Calculated properties

tetragonal Ga2Ni5Fe (No. 139) was studied in r2SCAN, where its formation energy equals -0.24 eV per atom.
Within r²SCAN+SOC, orthorhombic RuNb2TiN2 (No. 44) is found to have a formation energy of -0.84 eV per atom.